DFT results

| formula | symmetry | functional | result |
|---|---|---|---|
| RhV | P4/mmm, no. 123 | DFT-LDA | DOS near EF (about ±0.2 eV) 1.058 states/eV per atom; Fermi velocity averaged over the Fermi surface 4.570 10⁵ m/s |
| ordered Hf0.5Zr0.5Al | Amm2, no. 38 | GGA-PBEsol | DOS near EF (about ±0.2 eV) 0.659 states/eV per atom; Fermi velocity averaged over the Fermi surface 4.236 10⁵ m/s; isotropic shear modulus μ (Hill approximation) 73.96 GPa; E_Hill 183.6 GPa; unscreened plasma energy averaged over polarisation directions 4.475 eV; bulk resistivity × MFP, directional mean 12.70 10⁻¹⁶ Ω m² |